Within r2SCAN+rVV10, Ga2SrI4 (Cmcm, No. 63) is found to have a mass per unit volume of 4.82 g cm⁻³, an E_hull (compound itself excluded from the hull) of 124 meV atom⁻¹ and an E_coh per atom of 2.91 eV/atom. Within r²SCAN, BiAuCa (F-43m, No. 216) is found to have a mass per unit volume of 8.98 g cm⁻³, an E_hull (compound itself excluded from the hull) of -100 meV atom⁻¹ and a density of states at the Fermi level of 0.09 per eV per atom. Within r2SCAN+rVV10, Hg3Lu (P63/mmc, No. 194) is found to have a mass per unit volume of 14.63 g cm⁻³, an E_hull (compound itself excluded from the hull) of -41 meV atom⁻¹, an E_coh per atom of 2.07 eV/atom and a density of states at the Fermi level of 0.42 per eV per atom. LiSbTe2 (R-3m, No. 166) was studied in r²SCAN, where its mass per unit volume equals 5.56 g cm⁻³, its E_hull (compound itself excluded from the hull) equals 26 meV atom⁻¹ and its E_coh per atom equals 2.67 eV/atom. Within GGA-PBEsol, Sn4Sc (Cmcm, No. 63) is found to have a mass per unit volume of 6.97 g cm⁻³ and a density of states at the Fermi level of 0.56 per eV per atom. Within r2SCAN+rVV10, tantalum oxide dichloride (TaOCl2) (C2/m, No. 12) is found to have a mass per unit volume of 5.59 g cm⁻³, an E_hull (compound itself excluded from the hull) of -4 meV atom⁻¹ and an E_coh per atom of 5.61 eV/atom. Y2CH (I41/amd, No. 141) was studied in r²SCAN, where its mass per unit volume equals 4.80 g cm⁻³, its E_hull (compound itself excluded from the hull) equals 67 meV atom⁻¹, its E_coh per atom equals 5.06 eV/atom and its density of states at the Fermi level equals 0.26 per eV per atom. Within GGA-PBE, KPo (P63/mmc, No. 194) is found to have a mass per unit volume of 4.42 g cm⁻³, an E_coh per atom of 2.35 eV/atom and a density of states at the Fermi level of 0.72 per eV per atom.